{"compound": "SrAgZnGa", "space_group": "R3m", "method": "BEEF-vdW", "remark": "without LO-TO splitting", "top zone-centre optical mode [cm-1]": 162}
{"compound": "Na2TlInBr4", "space_group": "P2/m", "system": "-3% uniaxial strain along [100]", "method": "DFT-HSE06", "remark": "without LO-TO splitting", "top zone-centre optical mode [cm-1]": 148}
{"compound": "SbCoF6", "space_group": "R-3", "method": "DFT-r2SCAN", "remark": "doubtful: the run may have ended in a false, metastable or unconverged electronic or spin state; without LO-TO splitting", "top zone-centre optical mode [cm-1]": 566}
{"compound": "Ti4RuPd", "space_group": "P4/mmm", "system": "-3% biaxial strain in the (001) plane", "method": "PET-MAD-S 1.6 (machine-learned potential)", "remark": "without LO-TO splitting", "top zone-centre optical mode [cm-1]": 319}